Simulation summary

compound, symmetry, case, method, density of electronic states g(E) within roughly 0.4 eV on either side of the Fermi level [states/eV per atom]
tetragonal InRh2Si, P4/mmm, "neutral Si-on-In antisite, 32-site supercell", OFR2, 0.359